Simulation summary

Formula & Case & Functional & Remark & Transition-state energy for polarization switching, relative to the initial polar state [meV per formula unit] \\
\hline
wurtzite AlN with Zn on 8.33% of the cation sites and Hf on 8.33% of the cation sites & (0001) film at +1% biaxial strain, one quasi-random Al40Zn4Hf4N48 cell, lowest unconstrained path found for polarization reversal in 48 formula units & HSE06 on r2SCAN+rVV10 geometries & not checked against measurements & 75.3 \\